- beta-Si3N4 (P63/m), P on Si's site, charge 0, spin 1/2, about C1 symmetry, nucleus: N with 1 P at 1.67 Å and 2 Si at 1.74 to 1.76 Å, 1.67 Å from the atom with the most spin: HSE06 hybrid DFT (remark: this charge is never the stable one) site-projected net spin of p character (PAW sphere) 0.037 electrons
- zinc-blende aluminum antimonide, Te_Sb center, charge state +1: r2SCAN meta-GGA Te displacement from the ideal lattice site 0.00 angstrom